{"compound": "TiIrO₄ (titanium iridium oxide)", "space_group": "Cmmm, #65", "system": "(0 1 0)-oriented surface, 9.8 Å film", "method": "DFT-LDA", "remark": "doubtful: it includes the strain energy of another functional's geometry", "surface energy [J/m²]": 1.30}
{"compound": "ordered Hf₀.₂Ti₀.₈N(0 0 1) slab", "space_group": "Immm, #71", "system": "15.1 Å film", "method": "GGA-PBEsol", "surface energy [J/m²]": 2.97}
{"compound": "delta1-molybdenum mononitride(112̄0) slab", "system": "5.7 Å film", "method": "PET-OMAD-S (machine-learned potential)", "surface energy [J/m²]": 2.02}
{"compound": "HgMg3S2Se2", "space_group": "P3m1", "system": "(11-20) surface, 6.2 Å film", "method": "r²SCAN+D3(BJ)", "remark": "doubtful: it includes the strain energy of another functional's geometry", "surface energy [J/m²]": 0.60}
{"compound": "Ta2O5", "space_group": "Cmmm", "system": "(010) surface, 19.5 Å film", "method": "PET-OMAD-S (machine-learned potential)", "surface energy [J/m²]": 0.76}
{"compound": "intermetallic TiAu₂(1 0 0) slab", "space_group": "I4/mmm, #139", "system": "6.8 Å film", "method": "MACE-MPA-0 (machine-learned potential)", "surface energy [J/m²]": 1.55}
{"compound": "IrPtSi2", "space_group": "P21/m", "system": "(010) surface, 7.1 Å film", "method": "SevenNet-l3i5 (machine-learned potential)", "surface energy [J/m²]": 1.41}
{"compound": "LiBeAs (lithium beryllium arsenide)", "space_group": "P4/nmm, #129", "system": "(0 0 1)-oriented surface, 6.1 Å film", "method": "MACE-MPA-0+D3(BJ) (machine-learned potential)", "surface energy [J/m²]": 0.70}
{"compound": "Zr2Ir", "space_group": "I4/mcm", "system": "(101) surface, 4.3 Å film", "method": "r²SCAN", "surface energy [J/m²]": 1.80}
{"compound": "2H-aluminum monophosphide(112̄0) slab", "system": "5.8 Å film", "method": "DFT-LDA", "remark": "doubtful: it includes the strain energy of another functional's geometry", "surface energy [J/m²]": 1.06}
{"compound": "manganese bismuthide(112̄0) slab", "space_group": "P6₃/mmc, #194", "system": "4.3 Å film", "method": "GGA-PBE", "surface energy [J/m²]": 0.56}
{"compound": "ilmenite sodium metabismuthate(112̄0) slab", "space_group": "R3̄, #148", "system": "5.6 Å film", "method": "r²SCAN+rVV10", "surface energy [J/m²]": 0.94}
{"compound": "ordered Cs₀.₅Na₀.₅Au(1 1 0) slab", "space_group": "P4/mmm, #123", "system": "11.1 Å film", "method": "GGA-PBEsol", "remark": "doubtful: it includes the strain energy of another functional's geometry", "surface energy [J/m²]": 0.34}
{"compound": "cubic indium monophosphide(1 1 0) slab", "space_group": "F4̄3m, #216", "system": "4.2 Å film", "method": "GGA-PBEsol", "surface energy [J/m²]": 0.57, "experiment": "surface energy 0.86 J/m² (single crystal, (110) face, indentation bend fracture)"}
{"compound": "ordered Hf₀.₄Zr₀.₆N(0 1 0) slab", "space_group": "Immm, #71", "system": "4.5 Å film", "method": "PET-OMat-S (machine-learned potential)", "surface energy [J/m²]": 1.21}
{"compound": "TaW", "space_group": "Cmmm", "system": "(100) surface, 9.6 Å film", "method": "MACE-MPA-0 (machine-learned potential)", "surface energy [J/m²]": 3.26}
{"compound": "B2 MgSc(1 1 0) slab", "space_group": "Pm3̄m, #221", "system": "5.0 Å film", "method": "WC", "remark": "doubtful: it includes the strain energy of another functional's geometry", "surface energy [J/m²]": 1.04}
{"compound": "BaNiS₂ (barium nickel sulfide)", "space_group": "P4/nmm, #129", "system": "(1 0 0)-oriented surface, 6.6 Å film", "method": "PET-OMAD-S (machine-learned potential)", "surface energy [J/m²]": 0.72}
{"compound": "orthorhombic dicadmium stannate(0 1 0) slab", "system": "5.0 Å film", "method": "SevenNet-0 (machine-learned potential)", "surface energy [J/m²]": 0.73}
{"compound": "ordered In₀.₅Ga₀.₅P₀.₅As₀.₅(0 1 0) slab", "space_group": "Pm, #6", "system": "14.2 Å film", "method": "PET-OMat-S (machine-learned potential)", "surface energy [J/m²]": 0.52}
{"compound": "BaMgSi (barium magnesium silicide)", "space_group": "P4/nmm, #129", "system": "(1 0 0)-oriented surface, 6.9 Å film", "method": "r²SCAN", "surface energy [J/m²]": 0.88}
{"compound": "ZnTa2O6", "space_group": "C2", "system": "(001) surface, 11.7 Å film", "method": "GGA-PBEsol", "surface energy [J/m²]": 1.35}
{"compound": "ordered Ga₀.₅Al₀.₅N(1 0 0) slab", "space_group": "Pmn2₁, #31", "system": "4.8 Å film", "method": "DFT-LDA", "remark": "doubtful: it includes the strain energy of another functional's geometry", "surface energy [J/m²]": 2.33}
{"compound": "intermetallic Fe₃Co(0 1 0) slab", "space_group": "Cmmm, #65", "system": "5.9 Å film", "method": "EAM (force field)", "surface energy [J/m²]": 1.61}